Calculated properties

crystal & symmetry & system & theory & remark & result \\
\hline
rhombohedral In₃GaP₄ & R3m, rhombohedral & under uniaxial strain of +2% in the [0001] direction & GFN1-xTB (tight binding) & - & strain energy 3.217 meV atom⁻¹; uniaxial stress σ (positive in tension) 2.016 GPa \\
cubic lead hafnate (PbHfO₃) & Pm3̄m, cubic & keeping the PbTiO₃ lattice & PBEsol & - & effective mass of electrons 0.24 m_0 \\
rutile TiO2 & P42/mnm & +0.75% uniaxial strain along [001] & r2SCAN & doubtful: it includes the strain energy of another functional's geometry & strain energy -0.208 meV atom⁻¹ \\
Si2GeSn & Cm & +0.5% biaxial strain in the (001) plane & SevenNet-0 (machine-learned potential) & - & mean atomic volume 24.8 Å³/atom \\
La4CuAlO8 & C2/m & -2.4% biaxial strain in the (010) plane & MACE-MPA-0 (machine-learned potential) & - & strain energy 11.19 meV atom⁻¹; average in-plane stress (σxx + σyy)/2 (tensile > 0) -5.491 GPa \\
tetragonal W₂TeO₉ & P4/mmm, tetragonal & biaxially strained by +2% in the (001) plane, cell otherwise fixed & PBEsol & - & DOS near EF (about ±0.4 eV) 0.261 states/eV per atom; strain energy 18.94 meV atom⁻¹; average in-plane stress (σxx + σyy)/2 (tensile > 0) 10.68 GPa \\
monoclinic SiGe & P2₁/m, monoclinic & - & r2SCAN & - & mean atomic volume 21.5 Å³/atom \\
monoclinic PtNiGe₂ & P2₁/c, monoclinic & - & PBEsol & - & unit-cell edge length a 7.104 Å; cell parameter along the b axis 5.934 Å; c-axis length 5.554 Å; density 11.32 g/cm3; average nearest-neighbor distance 2.386 Å; conventional unit cell angle β 90.06 ° \\
Re2FeB2 & P4/mbm & - & r2SCAN & - & DOS near EF (about ±0.2 eV) 0.632 states/eV per atom \\
GeSSe & - & free-standing 2D crystal & HSE06+D3(BJ) & doubtful & valence band maximum below the vacuum level 6.36 eV \\
rhombohedral CdZn₄S₄Se & R3m, rhombohedral & biaxial ε∥ = -0.75%, (0001) plane & PBEsol & - & effective mass of electrons 0.14 m_0 \\
orthorhombic PbGeSSe & Pmc2₁, orthorhombic & biaxial ε∥ = -1.5%, (010) plane & PW91 & - & calculated band-gap energy 0.66 eV \\